- Ge3Si (C2/m): DFT (PBE) computed max. energy gap near E_F 0.342 eV, computed E_LUMO − E_HOMO 0.342 eV
- rhombohedral Bi2Se3, freestanding sheet, 1L: PBEsol+D3 cleavage energy E_cl 0.5 J m-2
- TiW7 (Cmmm): DFT (r2SCAN) cell parameter a 3.167 Å, b 4.490 Å, lattice parameter c 17.91 Å, ρ 17.40 g/cm3, mean nearest-neighbour distance 2.736 Å, minimum interatomic distance 2.729 Å
- MnCo4Ni3 (P-4m2), neutral vacant Ni site (next to 8 Co, 2 Mn and 2 Ni), vs. pure elements, 32 atoms/cell: DFT (PBEsol) formation energy 2.1 eV
- Sb6Se2Te7 (C2/m), freestanding sheet, 1L: r²SCAN+D3(BJ) conduction band minimum below the vacuum level 4.3 eV
- ordered W0.5Mo0.5Se2 (C2/m), freestanding sheet, 1L: PBE+D3(BJ) cleavage energy E_cl 0.6 J m-2
- CuGaSTe (I212121), Cl substituting for S, 1 in 8: DFT (PBE) ΔE_sub 0.7 eV
- ZrSnSSe3 (Cm), sheet, 1 layer: HSE06@PBE ionization potential (IP) 6.5 eV